Computed values

compound & functional & remark & result \\
\hline
isolated V atom on substrate-free 1H-WSe2 single layer with two side-by-side through-thickness Se divacancies & RPBE on r2SCAN+rVV10 geometries & not checked against measurements; leaving the opening costs more & out-of-plane migration barrier through the layer from the landing site 1.14 eV \\
isolated Ti atom on suspended defect-free single-layer h-BN, strained 6% biaxially in tension & HSE06+rVV10 on r2SCAN+rVV10 geometries & not checked against measurements; assumes that the spin changes freely & out-of-plane migration barrier through the layer from the landing site 3.08 eV \\
atomic sulfur (one atom) on free-standing pristine ML 1H-WSe2 & RPBE-D3(0) on r2SCAN+rVV10 geometries & r2SCAN+rVV10 missed the one such barrier measured; bonds of the sheet break open; the guest pulls one of the sheet's atoms from its place; a trap on the path costs more to leave; the atom probably desorbs more easily than it passes; partly strain, at r2SCAN+rVV10's lattice constant & sheet-crossing barrier E_b referenced to the landing site 3.87 eV \\
single Cs atom on free-standing monolayer 1H-MoSe2 with a V_MoSe6 vacancy complex (one Mo and its six Se neighbours missing) & RPBE on r2SCAN+rVV10 geometries & not checked against measurements; the empty opening is metastable; leaving the opening costs more & out-of-plane migration barrier through the layer from the landing site 1.51 eV \\
one In atom on free-standing monolayer 1H-MoS2 with two S vacancies, one in each face and as close as they can be, at 6% biaxial tension & r2SCAN+rVV10 & not checked against measurements; the saddle is unconfirmed; assumes that the spin changes freely; leaving the opening costs more & out-of-plane migration barrier through the layer from the landing site 0.60 eV; penetration barrier through the sheet from the most stable site 0.90 eV \\
one Sr atom on free-standing monolayer 1H-MoS2 with a 21.8° tilt boundary of pentagons and heptagons, with Mo-Mo bonds & r2SCAN+rVV10 & not checked against measurements; assumes that the spin changes freely & out-of-plane migration barrier through the layer from the landing site 7.17 eV \\
lone Sc atom on a substrate-free pristine 1T-HfSe2 single layer & RPBE on r2SCAN+rVV10 geometries & not checked against measurements & out-of-plane migration barrier through the layer from the landing site 2.32 eV \\
one Ca atom on free-standing monolayer GaS with one S vacancy in the upper face & r2SCAN+rVV10 & not checked against measurements & activation energy for passing through the sheet from above, starting from the landing site 1.96 eV; E_b(bottom→top) through the sheet, referenced to the landing site 1.79 eV \\
one Sn atom on suspended single-layer 1T-HfSe2 with a closest-spaced pair of V_Se, one per face & RPBE on r2SCAN+rVV10 geometries & not checked against measurements; may not be converged; the empty opening is metastable; assumes that the spin changes freely; leaving the opening costs more & out-of-plane migration barrier through the layer from the landing site 0.33 eV; penetration barrier through the sheet from the most stable site 0.31 eV \\
Ca single atom + V_Se(top) + V_Se(bottom), same column, in free-standing 1H-MoSe2 monolayer & r2SCAN+rVV10 & not checked against measurements & out-of-plane migration barrier through the layer from the landing site 3.59 eV \\
one Cl atom on free-standing monolayer h-BN with a four-atom hole (one B and its three neighbours) & RPBE-D3(0) on r2SCAN+rVV10 geometries & r2SCAN+rVV10 missed the one such barrier measured; bonds of the sheet break open; only between two bound sites, not for getting free; leaving the opening costs more; partly strain, at r2SCAN+rVV10's lattice constant & sheet-crossing barrier E_b referenced to the landing site 1.09 eV \\
Hf/1H-MoTe2 monolayer with one upper-face Te monovacancy (one Hf atom, no substrate) & rev-vdW-DF2 on r2SCAN+rVV10 geometries & not checked against measurements; assumes that the spin changes freely; leaving the opening costs more & activation energy for passing through the sheet from above, starting from the landing site 2.47 eV; E_b(bottom→top) through the sheet, referenced to the landing site 2.39 eV \\
one S atom on free-standing graphene with a six-atom hole (one ring) whose 6 rim atoms each carry one F & HSE06-D3(BJ) on r2SCAN+rVV10 geometries & r2SCAN+rVV10 missed the one such barrier measured; the atom probably desorbs more easily than it passes; partly strain, at r2SCAN+rVV10's lattice constant & sheet-crossing barrier E_b referenced to the landing site 2.29 eV \\
isolated Au atom on substrate-free 1H-MoSe2 single layer with two side-by-side through-thickness Se divacancies & rev-vdW-DF2 on r2SCAN+rVV10 geometries & not checked against measurements; leaving the opening costs more & out-of-plane migration barrier through the layer from the landing site 0.84 eV \\
isolated Ta atom on suspended defect-free single-layer h-BN, strained 2% biaxially in tension & RPBE on r2SCAN+rVV10 geometries & not checked against measurements; assumes that the spin changes freely & out-of-plane migration barrier through the layer from the landing site 3.41 eV \\
one Si atom on free-standing graphene with a four-atom hole (one C and its three neighbours) & HSE06-D3(BJ) on r2SCAN+rVV10 geometries & r2SCAN+rVV10 missed the one such barrier measured; bonds of the sheet break open; only between two bound sites, not for getting free; leaving the opening costs more; partly strain, at r2SCAN+rVV10's lattice constant & sheet-crossing barrier E_b referenced to the landing site 0.74 eV \\